We ran DFT-HSE06 on substitutional Al on the Mg site (Al_Mg) in Ag3 Au1 Mg1 in C2/c (1 in 6) (remark: doubtful: it includes the strain energy of another functional's geometry) and found that its substitution energy is 0.53 eV. We ran SCAN+rVV10 on a sheet of InSiTe3 and found that its calculated widest gap near the Fermi level is 1.050 eV and its calculated gap between filled and empty levels is 1.050 eV. We ran HSE12s on the (10-10) surface of ZrTaAlC in P63mc (8.2 Å film) (remark: doubtful: it includes the strain energy of another functional's geometry) and found that its surface energy is 2.81 J/m2. We ran PET-OMat-S (machine-learned potential) on a neutral Se-site vacancy (V_Se) in Pb6 S3 Se2 Te1 in P-3m1 (36-atom cell, from the pure elements) and found that its formation energy is 2.04 eV. When a sheet of HfZrS2Te2 in P2/m (1 layer) is calculated with optB88-vdW, the work function is 5.15 eV. We ran DFT-HSE06 on a neutral Ga interstitial in AgGa7 in Fm-3m (32-atom cell, Ag-rich) (remark: doubtful: it includes the strain energy of another functional's geometry) and found that its formation energy is 1.21 eV. When Ba1 Ca1 Mn1 Te3 in Cmcm is calculated with r2SCAN+rVV10 (remark: not the ground state), the largest spin moment on one atom is 4.457 μB. When the (001) surface of Co8Cu in I4/mmm (5.2 Å film) is calculated with DFT-PBEsol, the surface energy is 2.88 J/m2.